Computed values

Task: estimate the GGA-PBE result for Zr_Ti (site 2 of 3) in Ba2 O9 Sr1 Ti3 (space group P4mm) (1 out of 6).
Answer: energy of substitution -0.86 eV

Q: What does r²SCAN give for Sb substituting for Ge (next to 1 Ge and 3 Si) in Ge3Si (space group R3m) (1 in 21) (remark: doubtful)?
A: The energy of substitution is 1.11 eV.

Task: estimate the AM05 result for In_Ga in alpha-Ga2O3 (space group R-3c) (1 out of 16) (remark: doubtful: it includes the strain energy of another functional's geometry).
Answer: energy of substitution 1.19 eV

Task: estimate the GGA-PBEsol result for W_Mo in Cl1 Mg2 Mo1 N2 (space group P-6m2) (1 out of 4).
Answer: energy of substitution 0.21 eV

Task: estimate the GGA-PBE result for B_C in Ta3AlC2 MAX phase (1 out of 16).
Answer: energy of substitution 0.19 eV

Q: What does PBE+D3(BJ) give for P_S (next to 2 Hf and 1 Ti) in ordered Hf0.5Ti0.5SSe (space group Pm) (1 out of 8)?
A: The energy of substitution is 2.22 eV.

Task: estimate the PBEsol+D3(BJ) result for Te_Sb (next to 1 Al and 3 In) in ordered In0.4Al0.6Sb0.4As0.6 (space group Cm) (1 out of 6) (remark: doubtful: it includes the strain energy of another functional's geometry).
Answer: energy of substitution 0.07 eV

Q: What does AM05 give for Ge_Al in Al1 As2 In2 Sb1 (space group P3m1) (1 out of 4) (remark: doubtful: it includes the strain energy of another functional's geometry)?
A: The energy of substitution is 1.05 eV.

Q: What does PBE+D3(BJ) give for Sb_Be in Be1 Br2 (space group C2/c) (1 out of 10)?
A: The energy of substitution is 2.96 eV.

Task: estimate the PET-OMAD-S (machine-learned potential) result for Sn_Ge in B20 CoGe (space group P213) (1 out of 16).
Answer: energy of substitution 0.93 eV

Q: What does PET-OMat-S (machine-learned potential) give for Si_Mg (site 1 of 4) in Li1 Mg7 (space group P-6m2) (1 out of 28)?
A: The energy of substitution is 0.36 eV.

Q: What does PBE+D3 give for Cl_O (site 3 of 3) in beta-Li3AsO4 (1 out of 16) (remark: doubtful: it includes the strain energy of another functional's geometry)?
A: The energy of substitution is 2.86 eV.

Task: estimate the vdW-DF-C09 result for Ni substituting for Co in IrCoCu2Al4 (space group Cmm2) (1 in 4) (remark: doubtful: it includes the strain energy of another functional's geometry).
Answer: energy of substitution 0.30 eV

Task: estimate the MACE-MPA-0 (machine-learned potential) result for As_P in skutterudite CeOs4P12 (1 out of 24).
Answer: energy of substitution 0.54 eV

Q: What does GGA-PBE give for Se_Sb (next to 4 Al) in Al2 Ga1 Sb3 (space group I-4m2) (1 out of 15) (remark: doubtful: it includes the strain energy of another functional's geometry)?
A: The energy of substitution is -0.06 eV.

Task: estimate the GGA-PBE result for Si substituting for Ga in InGaAlBSb4 (space group Cm) (1 in 4).
Answer: energy of substitution 1.00 eV

Q: What does PW91 give for Ge_Ga (site 2 of 3) in Ga3 N8 Nb3 (space group Pm) (1 out of 6) (remark: doubtful: it includes the strain energy of another functional's geometry)?
A: The energy of substitution is 1.16 eV.

Q: What does PET-OMat-S (machine-learned potential) give for Mn_Ni in Al4 Ni1 Zn1 (space group I422) (1 out of 4)?
A: The energy of substitution is 0.87 eV.

Task: estimate the GGA-PBE result for Zn_Al in Al1 In1 N3 Y1 (space group P3m1) (1 out of 9).
Answer: energy of substitution 3.15 eV

Task: estimate the GGA-PBE result for Na substituting for Hf in HfTiBN (space group R3m) (1 in 7).
Answer: energy of substitution 5.09 eV

Q: What does r²SCAN give for Bi substituting for Si (site 2 of 5) in Si5CGe4 (space group R3m) (1 in 15) (remark: doubtful: it includes the strain energy of another functional's geometry)?
A: The energy of substitution is 1.66 eV.

Task: estimate the GGA-PBEsol result for Bi_Mg in Al1 Ga1 Mg1 O4 (space group Imma) (1 out of 4) (remark: doubtful: it includes the strain energy of another functional's geometry).
Answer: energy of substitution 7.11 eV

Q: What does GGA-PBE give for Sn_Ge (site 1 of 2) in ordered Si2.5Ge1.5C (space group C2) (1 out of 9)?
A: The energy of substitution is 0.46 eV.

Q: What does LDA give for I_Te in Se1 Te1 W1 (space group P63mc) (1 out of 8) (remark: doubtful: it includes the strain energy of another functional's geometry)?
A: The energy of substitution is 0.56 eV.